{"formula": "rhombohedral ordered ScTe0.5S0.5", "sg": "R3m", "xc": "DFT-HSE06", "second-order elastic constant C33 [GPa]": 174.7, "second-order elastic constant C44 [GPa]": 65.12, "ν (Hill average)": 0.235, "polycrystalline P-wave velocity [km s⁻¹]": 5.752, "polycrystalline transverse sound velocity [km s⁻¹]": 3.386, "Debye temperature (elastic) [K]": 406.1}
{"formula": "Zr4InC2S", "sg": "P-6m2", "xc": "DFT-PBEsol", "second-order elastic constant C33 [GPa]": 266.1, "second-order elastic constant C44 [GPa]": 104.8, "ν (Hill average)": 0.217, "polycrystalline P-wave velocity [km s⁻¹]": 6.492, "polycrystalline transverse sound velocity [km s⁻¹]": 3.901, "Debye temperature (elastic) [K]": 504.9}
{"formula": "rhombohedral silver silicide Ag2Si", "sg": "R-3m", "xc": "DFT-HSE06", "second-order elastic constant C33 [GPa]": 150.4, "second-order elastic constant C44 [GPa]": 22.66, "ν (Hill average)": 0.339, "polycrystalline P-wave velocity [km s⁻¹]": 4.075, "polycrystalline transverse sound velocity [km s⁻¹]": 2.012, "Debye temperature (elastic) [K]": 258.5}
{"formula": "trigonal Co-Au-In compound CoAuIn3", "sg": "P3m1", "xc": "DFT-PBEsol", "second-order elastic constant C33 [GPa]": 194.2, "second-order elastic constant C44 [GPa]": 45.08, "direction-averaged ωp [eV]": 4.165, "basal-plane Drude plasma energy ħω_p [eV]": 4.583, "Drude plasma energy ħω_p along the c axis [eV]": 3.165, "orientation-averaged ρλ product [10⁻¹⁶ Ω m²]": 19.05}
{"formula": "RhPt2Zn3", "sg": "P4/mmm", "xc": "DFT-PBEsol", "second-order elastic constant C33 [GPa]": 266.7, "second-order elastic constant C44 [GPa]": 105.5, "direction-averaged ωp [eV]": 5.159, "basal-plane Drude plasma energy ħω_p [eV]": 5.323, "Drude plasma energy ħω_p along the c axis [eV]": 4.815, "orientation-averaged ρλ product [10⁻¹⁶ Ω m²]": 16.89}
{"formula": "tetragonal strontium iridium aluminum silicide Sr2Ir2AlSi", "sg": "P4mm", "xc": "DFT-PBEsol", "second-order elastic constant C33 [GPa]": 40.55, "second-order elastic constant C44 [GPa]": 30.99, "ν (Hill average)": 0.187, "polycrystalline P-wave velocity [km s⁻¹]": 3.732, "polycrystalline transverse sound velocity [km s⁻¹]": 2.317, "Debye temperature (elastic) [K]": 267.8}
{"formula": "tetragonal Ti-Ni compound Ti5Ni3", "sg": "P4/mmm", "xc": "DFT-PBEsol", "second-order elastic constant C33 [GPa]": 175.2, "second-order elastic constant C44 [GPa]": 73.13, "ν (Hill average)": 0.359, "polycrystalline P-wave velocity [km s⁻¹]": 5.948, "polycrystalline transverse sound velocity [km s⁻¹]": 2.791, "Debye temperature (elastic) [K]": 388.9}
{"formula": "hexagonal Ta-Ni-Al compound Ta2NiAl3", "sg": "P63/mmc", "xc": "DFT-HSE06", "second-order elastic constant C33 [GPa]": 375.2, "second-order elastic constant C44 [GPa]": 127.2, "ν (Hill average)": 0.210, "polycrystalline P-wave velocity [km s⁻¹]": 6.106, "polycrystalline transverse sound velocity [km s⁻¹]": 3.698, "Debye temperature (elastic) [K]": 497.9}